Computed values

Compound	Case	Method	Remark	(+5/+4) charge transition level above the a-InGaZnO4 VBM [eV]	(+3/+2) charge transition level above the a-InGaZnO4 VBM [eV]
near-interface C_O plus F in an a-SiO2/a-InGaZnO4 stack	depth in a-InGaZnO4 = 1.7 Å, relative to interface 1	DFT-r2SCAN	one site in one model; one charge is only metastable; the passivant doesn't stay bonded at the defect; includes a wider rearrangement of the stack; an unsure charge correction; the same calculation in HSE06 missed its lab check	3.16	3.44